RPBE at r²SCAN's lattice gives a defect pair of a vanadium atom occupying a silicon lattice site and a phosphorus atom occupying a carbon lattice site in 4H-SiC (4H phase, +2 charge state, C_3v configuration) a mean distance from P to 3 Si neighbours (for the defect's P) of 2.181 Å.